formula  symmetry  case  functional  remark  result
ordered Zn0.5Hg0.5Se0.5Te0.5  No. 156  -  HSEsol  -  calculated energy band gap 0.55 eV
SnZrSrBaO6  No. 216  -  HSE06  -  calculated lowest direct bandgap 6.477 eV
Hf2ZrSnO8  Amm2  -  LDA  doubtful  hole effective mass (harmonic mean over directions) 1.521 mₑ
ordered Cd0.5Zn0.5WO4  No. 3  uniaxially strained by -3% along [010]  LDA  -  average electron effective mass 2.14 mₑ